{"formula": "clean Cu(111) surface", "case": "Cl atom (bonded to 2 Al) of intact adsorbed Al2Cl6, coverage 1.14 per nm²", "xc": "r2SCAN on r2SCAN+rVV10 geometries", "remark": "partly dissociated, with a bond stretched by over 18%; at best metastable, as a reacted form is lower", "Bader charge of Cl (ground state) [e]": -0.84, "Bader charge of Cl (with the core hole, counting its charge) [e]": -0.11, "adsorbate's gain of Bader electrons with the core hole (which overstates the charge transfer)": 0.65}
{"formula": "diffusion of the pair of substitutional In and a vacancy on Al sites along the Σ3 (112)[1-10] symmetric tilt grain boundary in L12 Al3Sc", "xc": "DFT-PBEsol", "remark": "not checked against measurements", "migration barrier (along [1-10]) [eV]": 1.11, "migration barrier (along [11-1]) [eV]": 1.06, "migration barrier in the easiest direction minus the bulk's [eV]": 0.02, "migration barrier in the easiest direction minus the bulk's, plus the segregation energy [eV]": -0.34}
{"formula": "short-circuited RuO₂(100)/Hf₀.₅Zr₀.₅O₂(001)/RuO₂(100) capacitor with a polar Pca2_1 film and O-terminated electrodes", "case": "8 cation planes thick, ordered alloy, rutile RuO2 strained to fit the film, abrupt single-domain model, polarization counted from cubic fluorite, with 1 O removed for each outermost cation at its top interface, at the top electrode", "xc": "RPBE on r2SCAN+rVV10 geometries", "remark": "the same calculation in r2SCAN+rVV10 missed its lab check; an electrode reconstructed; sensitive to spin; includes any change in the interface's bonding", "change in the electron barrier on polarization switching (pointing away from the electrode minus toward it) [eV]": -0.17}
{"formula": "dehydrated amorphous SiO₂ surface exposing strained silicon atoms and bearing 1.4 free OH groups per square nanometer", "case": "N atom (bonded to H, C and Si, and to Si of the surface) of intact adsorbed SiH2(NHtBu)2, coverage 0.69 per nm²", "xc": "HSE06 ΔSCF on r2SCAN+rVV10 geometries", "remark": "not checked against measurements; one small patch, and a learned potential made the glass; the surface is metastable, as it has a lower form", "core-level N 1s binding-energy shift (relative to N bonded to H, C and Si in gaseous SiH2(NHtBu)2) [eV]": 2.49}
{"formula": "adsorbate-free RuO₂(110)", "case": "ordered monolayer of the amine C6H7N (R-NH2 → RNH2*, R = phenyl)", "xc": "BEEF-vdW on rev-vdW-DF2 geometries", "remark": "this kind of calculation missed its lab check; r2SCAN+rVV10's magnetism here may be an artefact; at one density or more, without spin, though the layer may be magnetic", "packing density with the lowest energy per molecule (out of 2.55, 3.4 and 5.1) [molecules/nm²]": 2.55}
{"formula": "a-Ga-Zn-O (cation ratio Ga:Zn = 5:1)", "case": "Ga atom (with a share of the trapped electrons; neighbours O at 1.86, 1.90 and 1.94 Å; nearest metal Ga at 2.46 Å; 1.56 Å from the defect) at an O vacancy (charge 0; the missing O was bonded to 3 Ga and 1 Zn; nearest metals Ga at 1.6 Å, Ga at 1.8 Å, Ga at 2.1 Å, Zn at 2.7 Å and Ga at 3.5 Å)", "xc": "HSE06 on r2SCAN geometries", "remark": "such values missed their lab check; a learned potential made the glass", "quadrupole coupling C_Q of ⁷¹Ga [MHz]": -19.0, "field-gradient asymmetry η": 0.59}
{"formula": "HfO2", "sg": "Pca21", "case": "Sc on Hf's site next to interstitial H, charge -1, spin 1/2, about C1 symmetry, nucleus: Hf with 7 O at 2.04 to 2.26 Å, 2.6 Å from the atom with the most spin", "xc": "DFT-HSE06", "remark": "hardly checked against measurements for such a metal; this charge is never the stable one; the electron may be partly the host's own; the orbital term is left out, and may be large; the isotropic part lacks core polarization", "principal ¹⁷⁷Hf hyperfine value (smallest in size) [MHz]": 3.82, "principal ¹⁷⁷Hf hyperfine value (middle in size) [MHz]": 5.90, "principal ¹⁷⁷Hf hyperfine value (largest in size) [MHz]": 32.8}
{"formula": "3C-SiC", "sg": "F-43m", "case": "Si-site W (WSi), 3C polytype, charge 0, spin 1, about Td symmetry, nucleus: W with 4 C at 2.03 Å, part of the defect and with the most spin", "xc": "DD-PBE0 on HSE06 geometries", "net spin on the atom (in its Voronoi cell) [electrons]": 1.376}
{"formula": "unsupported 6-cation-layer Hf₀.₅Zr₀.₅O₂ (-111) slab cleaved from the monoclinic P21/c phase", "case": "Hf and Zr in alternate planes, bare, doped with 1 Ba for Hf and 1 O vacancy per 44 Å² cell, dopants in the second cation layer", "xc": "PBEsol on r2SCAN+rVV10 geometries", "remark": "the same calculation in r2SCAN+rVV10 missed its lab check", "segregation energy from the film's middle (negative if favorable) [eV per Ba]": -0.302}
{"formula": "H-saturated Si(100)-(2×1) dimer surface, one H per dimer atom", "case": "reaction Si-H* + FeCp2 → Si-Fe(C5H5)* + CpH (ligand exchange on a hydrogen-ended surface), 1.18 nm² cell", "xc": "RPBE//r2SCAN+rVV10", "remark": "not checked against measurements; a spin crossing wasn't calculated; its electronic state is in doubt", "overall barrier (largest rise from any state to a later one, desorption included) [eV]": 2.97}
{"formula": "amorphous In-Ga-Zn-O (In:Ga:Zn = 2:1:2)", "case": "O atom (bonded to 1 In and 3 Zn; 2.66 Å from the defect) at an O vacancy (charge +2; the missing O was bonded to 2 In and 1 Zn; nearest metals In at 1.7 Å, In at 2.4 Å, Zn at 2.8 Å, Ga at 3.1 Å and Zn at 3.5 Å)", "xc": "HSE06 on r2SCAN geometries", "remark": "such values missed their lab check; a learned potential made the glass", "quadrupole coupling C_Q of ¹⁷O [MHz]": -2.43}
{"formula": "monoclinic Ga₂O₃", "case": "Ca-In pair (CaGa–InGa), charge -1, on the Ga site with 6 O at 1.94 to 2.07 Å, atom: O with 2 Ga at 1.83 to 2.00 Å, 1 In at 2.17 Å and 1 Ca at 2.27 Å, 2.2 Å from the defect", "xc": "r2SCAN ΔSCF", "remark": "such values missed their lab check", "core-level O 1s binding-energy shift (relative to the same site in the perfect crystal) [eV]": -0.81, "core-level O 1s binding-energy shift (relative to the mean over O's sites in the perfect crystal) [eV]": -0.71, "initial-state part of the O 1s shift (relative to the same site in the perfect crystal) [eV]": -0.93, "final-state (screening) part of the O 1s shift (relative to the same site in the perfect crystal) [eV]": 0.12}
{"formula": "indium gallium arsenide (InGaAs₂)", "case": "Ga knock-on, CuAu-ordered zinc blende structure, bonded to 4 As, 144-atom cell at 0 K, kicked along [-0.61 -1 0.69], 12° from pointing at a bonded neighbour, on a line that passes 0.5 Å from the As atom 2.4 Å ahead, one trajectory after a recoil of 15.7 eV", "xc": "r2SCAN molecular dynamics", "kinetic energy of the struck atom (at 6.45 fs) [eV]": 14.54, "kinetic energy of the struck atom (at 8.22 fs) [eV]": 13.60, "kinetic energy of the struck atom (at 11.99 fs) [eV]": 10.31, "kinetic energy of the struck atom (at 19.53 fs) [eV]": 2.59, "kinetic energy of the struck atom (at 27.42 fs) [eV]": 1.51, "kinetic energy of the struck atom (at 38.16 fs) [eV]": 1.50}
{"formula": "CHCCHCC on Al/Co-terminated CoAl(110) in the presence of preadsorbed AlCl (5.5 × 10¹⁴ cm⁻²)", "case": "0.91 nm² cell", "xc": "rev-vdW-DF2", "remark": "this method missed its lab check on clean surfaces; an adsorbed state may be short-lived", "formation energy (against CH4(g) and H2(g)) [eV]": 7.44, "change in adsorption energy from the clean surface (positive if weaker) [eV]": 1.47}
{"formula": "rutile SnO₂", "case": "diffusion of interstitial Fe, path: the lowest for long-range travel along one line, charge +3", "xc": "DFT-HSE06", "remark": "not checked against measurements", "migration barrier [eV]": 0.23, "migration volume (positive if pressure raises the barrier) [Å³]": 2.0}
{"formula": "H₂S/zb-ZnS(110) (one molecule per top-layer Zn, 1/3 dissociated into SH and H)", "case": "band of the scissor of SH2 bonded to Zn (3 modes per cell) at the reacting site before the step S-H* + MoO2Cl2 → S-MoO2Cl* + HCl, 1.2 nm² cell", "xc": "r2SCAN+rVV10", "harmonic wavenumber (intensity-weighted mean) [cm-1]": 1150, "harmonic wavenumber with D in place of H [cm-1]": 826}
{"formula": "tungsten carbide (W₂C)", "sg": "P-31m", "case": "vacancy-mediated Cd diffusion, on W's site, paired with a vacancy of W", "xc": "optB86b-vdW on r2SCAN geometries", "remark": "the same calculation in r2SCAN missed its lab check", "activation energy of diffusion at a fixed vacancy concentration [eV]": 2.87}
{"formula": "hafnium zirconium oxide (HfZrO₄)", "sg": "Pc", "case": "Al-W pair (AlHf–WHf), polar orthorhombic phase, Hf and Zr in alternate (001) planes, charge -1, spin 1, about C1 symmetry, nucleus: Hf with 7 O at 2.05 to 2.26 Å, 3.54 Å from the atom with the most spin", "xc": "r2SCAN on HSE06 geometries", "net spin on the atom (in its Voronoi cell) [electrons]": 0.003}
{"formula": "O at an interstitial site near the interface between the MoS₂ monolayer and its amorphous HfO₂ overlayer", "case": "0.1 Å into the monolayer MoS2 from interface 2, bonded to 3 Hf at charge +2, bonded to 3 Hf at charge -2", "xc": "HISS", "remark": "one site in one model; includes a wider rearrangement of the stack; the defect moves or rebonds away from this site; its depth differs with its charge; the same calculation in HSE06 missed its lab check", "transition level above valence band of monolayer MoS2 (0/-2) [eV]": 2.09}
{"formula": "amorphous In-Ga-Zn-O (In:Ga:Zn = 1:4:1)", "case": "O atom (bonded to 1 In, 2 Ga and 1 Zn; 3.87 Å from the defect) at an O vacancy (charge +2; the missing O was bonded to 3 Ga; nearest metals Ga at 2.3 Å, Ga at 2.3 Å, Ga at 2.9 Å, Zn at 3.0 Å and Ga at 3.0 Å)", "xc": "DFT-r2SCAN", "remark": "not checked against measurements; a learned potential made the glass; includes a lasting rearrangement of the glass; without the cell's charged background, about 0.2 eV higher per unit of positive charge; with the core hole its sign may differ", "initial-state O 1s binding-energy shift (relative to its element's mean in the defect-free film) [eV]": 0.10, "initial-state O 1s binding-energy shift (relative to the same atom without the defect) [eV]": -0.22}
{"formula": "Ti", "sg": "P63/mmc", "case": "free-standing 1.16 nm thick (0001) film, 5 atomic layers, 300 K, current along [11-20]", "xc": "RPBE on rescaled r2SCAN geometries", "remark": "not checked against measurements; functionals differ widely on its moments", "ballistic conductance per width (Fermi level shifted by -0.2 eV) [G₀/nm]": 10.0, "ballistic conductance per width (Fermi level shifted by -0.1 eV) [G₀/nm]": 8.69, "ballistic conductance per width (Fermi level shifted by +0.1 eV) [G₀/nm]": 10.6, "ballistic conductance per width (Fermi level shifted by +0.2 eV) [G₀/nm]": 14.5}
{"formula": "two α-In₂Se₃-type Ga₂Te₃ layers, the upper one fourfold side down and the lower one fourfold side up, sliding from AcBbA BcCaB to AcBbA CaAbC stacking", "case": "sites lettered from the bottom, anions in capitals", "xc": "rev-vdW-DF2", "remark": "not checked against measurements; rough, as the gap is nearly or fully closed; a layer's own planes slip at some shifts, so it may keep its form only by symmetry", "change in the electrostatic potential step (vacuum above minus below) [mV]": 26.3, "switchable 2D polarization (half the magnitude of the change in the vertical dipole per area) [pC/m]": 0.116}
{"formula": "Pd2Al3", "sg": "P-3m1", "case": "(01-12) surface, D513 structure, 16.9 Å slab, relaxed in the 1×1 cell, cut between atomic planes 1.93 Å apart, with Pd and Al outermost on both sides, for the outermost Al atom", "xc": "DFT-r2SCAN", "remark": "the indices depend on the axes' setting, which may be turned 180° about c from the usual one", "outward displacement from the bulk site [Å]": 0.14, "lateral displacement from the bulk site [Å]": 0.06, "Bader charge [e]": 1.48, "shortest Al-Pd distance [Å]": 2.562}
{"formula": "α-GaN", "case": "As-Cd pair (AsN–CdGa), charge 0, spin 1/2, about Cs symmetry, nucleus: N with 3 Ga at 1.90 to 1.92 Å and 1 Cd at 2.12 Å, 3.47 Å from the atom with the most spin, mean of 3 alike", "xc": "DFT-HSE06", "principal ¹⁴N hyperfine value (smallest in size) [MHz]": 1.68, "principal ¹⁴N hyperfine value (middle in size) [MHz]": 1.74, "principal ¹⁴N hyperfine value (largest in size) [MHz]": 12.8, "core-polarization part of the isotropic ¹⁴N hyperfine coupling [MHz]": -3.67}